First-principles data

Ta$_{4}$MgC$_{2}$As (space group P-6m2) was studied in PET-OMat-S (machine-learned potential), where its volume equals 15.3 Å3/atom.